Computed values

| formula | space group | case | theory | remark | result |
|---|---|---|---|---|---|
| CuIn3As2S2 | P-4m2 | - | BEEF-vdW | - | elastic stiffness coefficient c44 29.81 GPa; isotropic Poisson ratio (VRH) 0.306; longitudinal sound speed in the polycrystalline material 4.043 km s⁻¹; shear sound speed (polycrystalline) 2.139 km s⁻¹; elastic Debye temperature θD 239.8 K |
| Re7Fe | Fm-3m | - | MACE-MPA-0 (machine-learned potential) | - | frequency of the lowest Γ-point optical mode (negative values denote imaginary frequencies) 34.28 1/cm |
| Pt2Si3 | P-3m1 | - | AM05 | - | density of states N(E) averaged over approximately EF ± 0.2 eV 0.419 states/eV per atom |
| germanium carbide | #156 | -1% (0001) biaxial strain | GFN1-xTB (tight binding) | doubtful: it relaxed to a cell whose proportions differ from the given one's by over 8% | atomic volume 13 Å³/atom |
| Ta4Co3Ir3Al6 | #42 | Fmm2-ordered, unlike-pair fraction 75% | PBEsol | - | net magnetic moment μ 0.1 μB per atom |
| indium monoxide | #71 | - | r2SCAN-L | - | computed lowest direct bandgap 0.819 eV |
| Sc2Mn2Ga2C | #12 | under an applied pressure of 20 GPa | LDA | - | density of states N(E) averaged over approximately EF ± 0.2 eV 0.520 states/eV per atom |
| Au2CdGeSe2Te2 | #42 | - | LDA | doubtful: it includes the strain energy of another functional's geometry | E_form 0.1 eV per atom |
| Ba2AuP | R3m | - | PET-OMat-S (machine-learned potential) | - | Voigt–Reuss–Hill shear modulus 12.45 GPa; modulus of elasticity (Hill average) 32.00 GPa; elastic stiffness coefficient c11 45.85 GPa; elastic stiffness coefficient c12 20.91 GPa; elastic stiffness coefficient c13 13.93 GPa; elastic stiffness coefficient c33 37.04 GPa |
| Zr3Sn2S3Se7 | P3m1 | - | rev-vdW-DF2 | - | atomic volume 25 Å³/atom |
| Ba3SiS | #74 | - | SG4 | - | effective mass of electrons 0.48 m_0 |
| CaBi2O6 | P-31m | -1% biaxial strain in the (10-10) plane | PET-MAD-S 1.6+D3(BJ) (machine-learned potential) | - | atomic volume 14 Å³/atom |